{"compound": "LaPd₂Sb₂", "space_group": "P4/nmm, #129", "system": "antimony-site lead (5-fold site), 25% Pb substitution", "method": "DFT-r2SCAN", "a-axis length [Å]": 4.732, "unit-cell edge length c [Å]": 10.44, "mean dopant-site bond length (CN = 5) [Å]": 2.749, "relative change in mean atomic volume [%]": 1.749}